First-principles data

compound; symmetry; system; functional; remark; result
In₃Ga₂AlP₆; P3m1; -; HSE06; -; "calculated largest E_g near the Fermi energy 1.629 eV; calculated energy of the lowest unoccupied state relative to the highest occupied state 1.629 eV"
GeSi₂N₄; Cc; neutral interstitial nitrogen, 28-atom cell; PBEsol0; doubtful; calculated largest E_g near the Fermi energy 2.888 eV
KICl2; P21/c; -; B3LYP; -; "calculated largest E_g near the Fermi energy 3.892 eV; calculated energy of the lowest unoccupied state relative to the highest occupied state 3.892 eV"
AgTlSe; Pnma; chlorine at the selenium position, 1 in 8; PBE; -; "calculated largest E_g near the Fermi energy 0.662 eV; calculated energy of the lowest unoccupied state relative to the highest occupied state 0.000 eV"